| formula | space group | case | method | remark | result |
|---|---|---|---|---|---|
| Hf4Sb2Te3S8 | P3 | - | hybrid DFT (HSE06) | - | calculated E<sub>g</sub>^dir 0.52 eV; calculated band gap in the presence of spin-orbit coupling 0.27 eV |
| ZnBeSe2 | Pmn21 | start: r²SCAN, carriers: holes | G0W0@r2SCAN | - | G₀W₀ quasiparticle hole mass in the direction of smallest mass 0.27 m_0; G₀W₀ quasiparticle hole mass in the direction of largest mass 2.94 m_0; assured G0W0 hole DOS effective mass 0.72 m_0; p-type Fermi surface complexity factor N<sub>v</sub>*K* from G0W0 1.3; assured hole Fermi-surface complexity factor N<sub>v</sub>*K* at the G₀W₀ level 1.3 |
| Na<sub>7</sub>AgTe<sub>4</sub> | P4<sub>2</sub>/nmc | - | r2SCAN+rVV10 | - | density 3.56 g/cm³; energy relative to the most stable decomposition products 32 meV per atom; cohesive energy of the solid 2.71 eV per atom |
| FeIr | Pm-3m | - | DFT (r2SCAN) | - | site magnetic moment (max.) 3.35 μ_B; saturation magnetisation μ_0M_s 0.00 T; modulus of the electron spin polarization P(E<sub>F</sub>) 0.00 %; energetic preference for ferromagnetism over the lowest-lying alternative ordering -138 meV per magnetic atom |
| HfSn<sub>3</sub>O<sub>8</sub> | Pmmm | gap: HSE06, wavelength: 589, thickness: 500 | r2SCAN with independent particles and HSE06's gap, at long wavelengths | - | independent-particle refractive index in the long-wavelength limit 1.96; independent-particle birefringence Δn in the long-wavelength limit 0.089 |
| AuReO4 | Cmcm | - | DFT (r2SCAN) | - | bulk modulus 15 GPa |
| Ta<sub>3</sub>Cd(001) surface | C2/m | - | DFT (r2SCAN) | - | surface energy per unit area 0.80 J m-2 |
| Li<sub>2</sub>PaI<sub>6</sub> | P-31c | - | r2SCAN+rVV10 | - | density 5.12 g/cm³; energy relative to the most stable decomposition products 28 meV per atom; cohesive energy of the solid 3.33 eV per atom |
| Ni2IrPt | R-3m | (0001) surface, slab: large | DFT (r2SCAN) | - | energy of oxygen adsorption with the regularized-restored SCAN (r²SCAN) functional 2.24 eV |
| MgNiIr<sub>5</sub>CdB<sub>2</sub>(10-1) surface | P2/m | - | DFT (r2SCAN) | - | surface energy per unit area 1.99 J m-2 |
| La<sub>2</sub>GaN<sub>3</sub>(010) surface | C2/c | - | HSE06, as a correction to r2SCAN+rVV10 | about 1.5 eV more on a face of like energy | HSE06 E<sub>vac</sub> − E<sub>VBM</sub> at the most stable surface 2.73 eV; electron affinity χ calculated with HSE06 0.09 eV |
| Mn<sub>3</sub>Po(SeO<sub>3</sub>)<sub>8</sub> | P-1 | - | hybrid DFT (HSE06) | - | volume per atom 15.5 Å³/atom |
| (CO<sub>2</sub>)<sub>5</sub>(BCl<sub>3</sub>) | P1 | - | r2SCAN+rVV10 | - | formation energy -1.32 eV per atom |
| CoSbAs | P21/c | - | hybrid DFT (HSE06) | - | calculated bandgap 0.11 eV |
| VTc<sub>2</sub>As(111) surface | Fm-3m | - | r2SCAN+rVV10 | - | surface energy per unit area 2.54 J m-2 |
| ZnTeO4 | P2/c | - | hybrid DFT (HSE06) | - | calculated E<sub>g</sub>^dir 3.03 eV; calculated band gap in the presence of spin-orbit coupling 2.72 eV |